rocksalt SeSr (+2.4% [001] uniaxial strain) was studied in GLLB-SC, where its hole effective mass (harmonic mean over directions) equals 0.530 m_e. Ge₂N₄Zr [R3m] (+3% [0001] uniaxial strain) was studied in DFT-PBEsol (remark: doubtful), where its hole effective mass (harmonic mean over directions) equals 0.373 m_e. Within WC, magnesium zinc tin oxide (MgZnSn₂O₆) [R3] is found to have a hole effective mass (harmonic mean over directions) of 2.027 m_e. Within DFT (LDA), C₄Si₃Sn [P-43m] (-0.8% [111] uniaxial strain) is found to have a hole effective mass (harmonic mean over directions) of 0.622 m_e, a ΔE vs. the undeformed cell of 0.990 meV per atom and a uniaxial stress (+ tensile, − compressive) of -3.616 GPa. Within DFT-PBE, rubidium platinum sulfide (Rb₂PtS₂) [Immm] (remark: doubtful) is found to have a hole effective mass (harmonic mean over directions) of 1.421 m_e. Within DFT-PBEsol, copper indium aluminum telluride (Cu₂InAlTe₄) [I-4] is found to have a hole effective mass (harmonic mean over directions) of 0.143 m_e. Cd₂SSe [I2₁2₁2₁] (+1% isotropic strain within the (001) plane) was studied in DFT-PBEsol, where its hole effective mass (harmonic mean over directions) equals 0.198 m_e, its ΔE vs. the undeformed cell equals 0.621 meV per atom and its average in-plane normal stress (+ tensile, − compressive) equals 0.437 GPa. barium yttrium oxide (Ba₃Y₂O₆) [I4/mmm] was studied in DFT-PBEsol, where its hole effective mass (harmonic mean over directions) equals 1.451 m_e.